compound; space group; theory; result
Zn₃Sr₂Ge; Pmm2; r²SCAN; "unscreened free-carrier plasma energy ħω_p 4.06 eV; lowest principal unscreened plasma frequency 3.71 eV; lowest plasmon energy 2.75 eV; extent of the optically clear region above the plasmon energy 0.00 eV; −ε_1/ε_2 at 633 nm 0.48; opaque-surface solar absorptance α_sol 46 %"
Al₄Cu₃PdLa₂; P-4m2; r²SCAN; "unscreened free-carrier plasma energy ħω_p 4.38 eV; lowest principal unscreened plasma frequency 3.59 eV; lowest plasmon energy 13.05 eV; −ε_1/ε_2 at 633 nm 0.47; opaque-surface solar absorptance α_sol 36 %; daylight transmittance of a 10 nm film 34 %"
CuMg₄Li₃; P4/mmm; r²SCAN; "unscreened free-carrier plasma energy ħω_p 6.99 eV; lowest principal unscreened plasma frequency 6.51 eV; lowest plasmon energy 10.58 eV; −ε_1/ε_2 at 633 nm 1.1; opaque-surface solar absorptance α_sol 22 %; daylight transmittance of a 10 nm film 29 %"
Ni₈Ge₂Si; C2/m; r²SCAN; "unscreened free-carrier plasma energy ħω_p 4.25 eV; lowest principal unscreened plasma frequency 3.83 eV; lowest plasmon energy 18.70 eV; −ε_1/ε_2 at 633 nm 0.38; opaque-surface solar absorptance α_sol 39 %; daylight transmittance of a 10 nm film 31 %"
Ag6AlSb; P4/mmm; r²SCAN; "unscreened free-carrier plasma energy ħω_p 6.22 eV; lowest principal unscreened plasma frequency 5.20 eV; −ε_1/ε_2 at 633 nm 1.1; opaque-surface solar absorptance α_sol 26 %; daylight transmittance of a 10 nm film 32 %; width of the hyperbolic frequency range 0.00 eV"
VWMoRu; F-43m; r²SCAN; "unscreened free-carrier plasma energy ħω_p 5.52 eV; lowest plasmon energy 10.70 eV; opaque-surface solar absorptance α_sol 35 %; daylight transmittance of a 10 nm film 11 %; mean ε2 over 800–2500 nm (interband only, no Drude term) 47"
Zn₃RuMg₂; R-3m; r²SCAN; "unscreened free-carrier plasma energy ħω_p 3.58 eV; lowest principal unscreened plasma frequency 3.45 eV; lowest plasmon energy 14.70 eV; opaque-surface solar absorptance α_sol 46 %; daylight transmittance of a 10 nm film 24 %; width of the hyperbolic frequency range 0.00 eV"
NbHfSi; Pnma; r²SCAN; "unscreened free-carrier plasma energy ħω_p 3.16 eV; lowest principal unscreened plasma frequency 2.76 eV; lowest plasmon energy 19.14 eV; opaque-surface solar absorptance α_sol 45 %; daylight transmittance of a 10 nm film 22 %; width of the hyperbolic frequency range 0.00 eV"